DFT results

stannite-type silver zinc tin sulfide, biaxial ε∥ = +1%, (110) plane
functional: PBEsol
energy difference ΔE with respect to the unstrained lattice: 1.430 meV/atom
average in-plane stress (tensile positive): 1.032 GPa

boron nitride (#42), under biaxial strain of +2% in the (010) plane, other dimensions fixed
functional: r2SCAN+rVV10
remark: doubtful: two programs disagree under rev-vdW-DF2
energy difference ΔE with respect to the unstrained lattice: 23.28 meV/atom

LuMoO4Cl (#2), under biaxial strain of +2% in the (001) plane, other dimensions fixed
functional: r2SCAN
energy difference ΔE with respect to the unstrained lattice: 8.192 meV/atom
average in-plane stress (tensile positive): 3.723 GPa

IrN2 (P21/c), +2.4% biaxial strain in the (010) plane, other dimensions held
functional: r2SCAN+D3(BJ)-ATM
energy difference ΔE with respect to the unstrained lattice: 29.83 meV/atom
average in-plane stress (tensile positive): 20.49 GPa